r²SCAN on HSE06 geometries gives a pair made of substitutional C on the O site and substitutional N on the O site in corundum (aluminium oxide) (charge +2, spin 1/2, about C1 symmetry, nucleus: Al with 5 O at 1.82 to 2.01 Å and 1 N at 2.25 Å, 3.17 Å from the atom with the most spin) a ²⁷Al quadrupolar coupling constant of 4.14 MHz and an integrated spin magnetization in the atom's Voronoi volume of 0.016 electrons.